crystal & space group & system & method & remark & result \\
\hline
Sr8PtBi5 & I-4 & neutral Bi vacancy (site 1 of 2), 28-atom cell & PBEsol & - & near-Fermi-level density of states (DOS, window half-width ≈ 0.4 eV) 0.264 states/eV per atom \\
Mg2LaCo9 & R-3m & Fe substituting for Co (6-fold site), 11.1% Fe & r²SCAN & - & near-Fermi-level density of states (DOS, window half-width ≈ 0.4 eV) 0.895 states/eV per atom; spin polarisation of the electronic states near the Fermi level -68.19 %; total magnetic moment per cell 14.5 Bohr magnetons; maximum atom-resolved spin moment 2.659 Bohr magnetons \\
Mg$_3$Y$_2$CuAu & Amm2 & - & LDA & - & near-Fermi-level density of states (DOS, window half-width ≈ 0.4 eV) 0.624 states/eV per atom; ΔH$_{mix}$ relative to Mg$_3$Y$_2$Cu$_2$ (Cmmm) and Mg$_3$Y$_2$Au$_2$ (Cmmm) -2.383 meV per atom \\
La8Ir3RhAu3 & R-3m & - & PBEsol & - & near-Fermi-level density of states (DOS, window half-width ≈ 0.4 eV) 0.568 states/eV per atom \\
Nb$_2$MoCu & P4/mmm & - & r2SCAN+D3(BJ)-ATM & - & near-Fermi-level density of states (DOS, window half-width ≈ 0.4 eV) 0.724 states/eV per atom \\
Ni6InGaN & F-43m & - & r²SCAN & - & near-Fermi-level density of states (DOS, window half-width ≈ 0.4 eV) 0.597 states/eV per atom; ΔH$_{mix}$ relative to Ni$_6$In$_2$N (Fm$\bar{3}$m) and Ni$_6$Ga$_2$N (Fm$\bar{3}$m) 16.79 meV per atom \\
ScMoCr$_4$ & F$\bar{4}$3m & Co$_{Cr}$, doped with 25% cobalt & LDA & - & near-Fermi-level density of states (DOS, window half-width ≈ 0.4 eV) 1.168 states/eV per atom \\
TiTa$_3$Mo$_4$ & P4/mmm & V$_{Ta}^{×}$ (site 2 of 3), supercell of 32 atoms & HSE06 & - & near-Fermi-level density of states (DOS, window half-width ≈ 0.4 eV) 0.785 states/eV per atom \\
Ca2Pt7GaP3 & I-4m2 & - & PBEsol & - & near-Fermi-level density of states (DOS, window half-width ≈ 0.4 eV) 0.346 states/eV per atom \\
Cs$_2$NaVI$_6$ & P$\bar{3}$m1 & - & r²SCAN & doubtful: the run may have ended in a false, metastable or unconverged electronic or spin state & near-Fermi-level density of states (DOS, window half-width ≈ 0.4 eV) 0.391 states/eV per atom; spin polarisation of the electronic states near the Fermi level 86.95 %; maximum atom-resolved spin moment 2.128 Bohr magnetons \\
NbW$_2$S$_3$Te$_3$ & Cm & - & r2SCAN+rVV10 & - & near-Fermi-level density of states (DOS, window half-width ≈ 0.4 eV) 0.323 states/eV per atom \\
Ti$_6$CN$_2$O$_3$ & P$\bar{1}$ & V$_{Ti}^{×}$ (next to 1 C, 2 N and 3 O), supercell of 36 atoms & r2SCAN+rVV10 & - & near-Fermi-level density of states (DOS, window half-width ≈ 0.4 eV) 0.371 states/eV per atom \\
Sr$_4$Sb$_3$ & I$\bar{4}$3d & Sb$_{Sr}^{×}$, supercell of 28 atoms & LDA & - & near-Fermi-level density of states (DOS, window half-width ≈ 0.4 eV) 0.579 states/eV per atom \\
MgZrPdIn & F$\bar{4}$3m & - & r2SCAN+rVV10 & - & near-Fermi-level density of states (DOS, window half-width ≈ 0.4 eV) 0.386 states/eV per atom \\
ZrPd$_2$Si$_2$ & Cmc2$_1$ & Pd$_{Si}^{×}$ (5-fold site), supercell of 30 atoms & HSE06 & - & near-Fermi-level density of states (DOS, window half-width ≈ 0.4 eV) 0.356 states/eV per atom \\
Rh$_5$Co$_8$Ni$_3$ & P3m1 & - & AM05 & - & near-Fermi-level density of states (DOS, window half-width ≈ 0.4 eV) 1.210 states/eV per atom; spin polarisation of the electronic states near the Fermi level -26.27 %; maximum atom-resolved spin moment 1.772 Bohr magnetons \\
TaNbCu3Al3 & P4mm & substitutional gold on the copper site (next to 2 Al, 6 Cu, 2 Nb and 2 Ta), 1-in-12 replacement & PBEsol & - & near-Fermi-level density of states (DOS, window half-width ≈ 0.4 eV) 0.549 states/eV per atom \\
A15 trimolybdenum silicide & Pm$\bar{3}$n & Fe$_{Si}$, 1 in every 8 substituted & HSE06 & - & near-Fermi-level density of states (DOS, window half-width ≈ 0.4 eV) 0.400 states/eV per atom; spin polarisation of the electronic states near the Fermi level -5.01 %; total magnetic moment per cell 3.53 Bohr magnetons; maximum atom-resolved spin moment 3.341 Bohr magnetons \\
Ru$_5$Ni$_2$Pt & Cm & - & PBEsol & - & near-Fermi-level density of states (DOS, window half-width ≈ 0.4 eV) 1.258 states/eV per atom; ΔH$_{mix}$ relative to Ru$_5$Pt$_3$ (C2/m) and Ru$_5$Ni$_3$ (C2/m) 3.887 meV per atom \\
Sc$_8$PdCu$_2$ & C2/m & V$_{Cu}^{×}$, supercell of 33 atoms & HISS & - & near-Fermi-level density of states (DOS, window half-width ≈ 0.4 eV) 0.616 states/eV per atom \\
WMnFe4 & F-43m & Mo substituting for W, 1 in 4 & PBEsol & doubtful & near-Fermi-level density of states (DOS, window half-width ≈ 0.4 eV) 1.192 states/eV per atom; spin polarisation of the electronic states near the Fermi level -16.72 %; total magnetic moment per cell 34.5 Bohr magnetons; maximum atom-resolved spin moment 2.946 Bohr magnetons \\
Y$_3$Ag$_3$SnSe$_8$ & R$\bar{3}$m & - & PBEsol & - & near-Fermi-level density of states (DOS, window half-width ≈ 0.4 eV) 0.259 states/eV per atom \\
Y$_5$Rh$_2$Au & Fmmm & Pd$_{Au}$, 1 in every 4 substituted & HSE06 & - & near-Fermi-level density of states (DOS, window half-width ≈ 0.4 eV) 0.674 states/eV per atom \\
NbTi$_5$Si$_6$ & Immm & C$_{i}^{×}$, supercell of 24 atoms & PBEsol & doubtful: the average over energy may be far from the value at the Fermi level itself, and can even change the other way & near-Fermi-level density of states (DOS, window half-width ≈ 0.4 eV) 0.608 states/eV per atom \\